triclinic ordered Mg₀.₂₅Hg₀.₇₅As₄ (P1), temperature: 600, bands: hse06, carriers: holes, doping: 19 by perturbation theory (r²SCAN) => electronic permittivity, as AMSET was given it 14.3
tetragonal Nb₄NiGe (I422), (103)-oriented surface, NSP calculation by r²SCAN => surface energy 2.58 J/m2
rhombohedral lanthanum cobaltate, (011̄8)-oriented surface, NSP calculation by r²SCAN => surface energy 1.79 J/m2
MgTi2O5 (Cc) by r²SCAN => magnetic moment 0.00 μB/atom
orthorhombic CdZn₂O₃ (Imm2), (100)-oriented surface by r²SCAN => surface energy 1.00 J/m2
rhombohedral Ti₄NbC₃N₂ (R3̄m), spin-orbit: if heavy by r²SCAN => logarithmic mean energy of the phonons that couple 39.0 meV, London penetration depth without defects in r2SCAN, with any correction for spin-orbit coupling 46 nm, coherence length without defects in r2SCAN, with any correction for spin-orbit coupling 337 nm, spread of the superconducting gap over the Fermi surface in r2SCAN, with any correction for spin-orbit coupling 42 %, product of λ and the phonons' mean square energy in r2SCAN, with any correction for spin-orbit coupling 1070 meV²
Sr2BiCoTi2O9 (P3c1) by r²SCAN+rVV10 => volume 11.4 Å³/atom
rhombohedral K₁₂MoO₆ (R3̄) by r²SCAN => contrast of the reflectance between polarisations at 633 nm 10 points, mean ε2 of the transitions between bands from 800 to 2500 nm 7.2, mean absorption of a small sphere in water from 700 to 1350 nm 42.3 μm² per μm³, mean absorption of a small sphere in water from 400 to 700 nm 14.1 μm² per μm³
Sc2AlC (P63/mmc) by r²SCAN => bulk modulus 92 GPa
NiPtO4 (Cmmm) by r²SCAN+U => shear modulus 74 GPa, Young's modulus 195 GPa
Li2UON2 (P4/mmm) by HSE06 => theoretical least direct gap 0.70 eV
tetragonal Y(O₂)F (P4̄2₁m) by r²SCAN+rVV10 => magnetic moment 0.00 μB/atom
tetragonal ordered Mg₀.₂₅Hg₀.₅Zn₀.₂₅Te (I4̄2m), temperature: 600, bands: hse06, carriers: holes, doping: 19 by r²SCAN's bands fitted to HSE06's (with spin-orbit coupling) => band gap of the bands used, in HSE06 with spin-orbit coupling 0.95 eV
monoclinic Hg₃Ga₂S₂Cl₄ (C2/m), (010)-oriented surface by r²SCAN => surface energy 0.13 J/m2
Hf3ZrN4 (P63/mmc) by r²SCAN => shear modulus 173 GPa, Young's modulus 429 GPa
cubic TiTaCoNi (F4̄3m) by r²SCAN => density 10.33 g/cm³, energy above competing phases 122 meV/atom, cohesive energy 5.71 eV/atom, states at Fermi level 0.75 per eV per atom